First-principles data

Nb2O23Rb4Si8 (space group P-1) by r²SCAN → me* at 13° from [1−1−1] 8.4 m0, me* at 3° from [1−11] 44 m0
CuGeLiS3 (space group P21/m) by r2SCAN+rVV10 → intralayer electron effective mass 0.30 m0, electron DOS mass mde 1.0 m0, effective density of states in the conduction band at room temperature 2.6e+19 cm^-3, spacing of the two lowest CBs 0.35 eV, mh* 1.3 m0, in-plane hole mass 0.86 m0
BMgRh2 (space group Pmma) by r²SCAN → ε2^inter(3 eV) 11, ε2^inter(5 eV) 6.9
MoSe3TeW (space group P3m1) by r2SCAN with spin–orbit coupling → r2SCAN Eg w/ SOC 0.38 eV
tremolite Ca2H2Mg5O24Si8 by r²SCAN → Ca-site Vzz 4.40 ×10²¹ V/m², EFG asymmetry (Ca) 0.97, unsigned quadrupole coupling constant (QCC) of Ca 4.34 MHz, highest nuclear quadrupole resonance frequency of calcium 0.835 MHz, H-site Vzz 4.58 ×10²¹ V/m², EFG asymmetry (H) 0.00
AsCuNiS2 (space group Cmc21) by r²SCAN → plasma frequency 1.93 eV, root-mean-square Fermi velocity 2.41 ×10⁵ m/s, ρλ 34.6 ×10⁻¹⁶ Ω m², smallest intraband plasma frequency 1.58 eV, ħω_p (max) 2.25 eV, ρλ product along the best axis 27.4 ×10⁻¹⁶ Ω m²
CH5PO3N2 (space group P-1) by r2SCAN+rVV10 → average volume of carbon atoms by Bader partitioning 7.0 Å3, average volume of hydrogen atoms by Bader partitioning 2.2 Å3, average volume of phosphorus atoms by Bader partitioning 3.4 Å3, average volume of oxygen atoms by Bader partitioning 17.0 Å3, average volume of nitrogen atoms by Bader partitioning 15.5 Å3
Ca2C2H (space group C2/c) by r²SCAN → abs. cross section per particle volume (small sphere in water, 400–700 nm) 15 μm²/μm³, abs. cross section per particle volume (small sphere in water, 700–1350 nm) 20 μm²/μm³
Be2MgRb2Se4 (space group C2/m) by r²SCAN → minimum Be–Se interatomic distance 2.20 Å, minimum Mg–Se interatomic distance 2.68 Å, minimum Rb–Se interatomic distance 3.42 Å
Ge(SeO3)2 (space group P21/c) by r²SCAN → electron DOS mass mde 1.1 m0, effective density of states in the conduction band at room temperature 2.8e+19 cm^-3, spacing of the two lowest CBs 0.38 eV, mh* 6.0 m0, m*_DOS,h 9.2 m0, 300 K effective density of valence-band states NV 7e+20 cm^-3
Cu2Fe2Ge4O13 (space group P21/m) by r2SCAN+U → copper 3d occupation number per atom 9.2, occupied Cu 3d band centre relative to the VBM -2.94 eV, iron 3d occupation number per atom 5.6, occupied Fe 3d band centre relative to the VBM -5.77 eV, germanium 4s occupation number per atom 0.5, occupied Ge 4s band centre relative to the VBM -7.56 eV
K3Tl3OsO8 (space group C2/m) by r²SCAN → electron DOS mass mde 3.2 m0, effective density of states in the conduction band at room temperature 1.5e+20 cm^-3, splitting between the lowest CB and the next like-spin CB 0.05 eV, mh* 3.9 m0, m*_DOS,h 3.6 m0, 300 K effective density of valence-band states NV 1.7e+20 cm^-3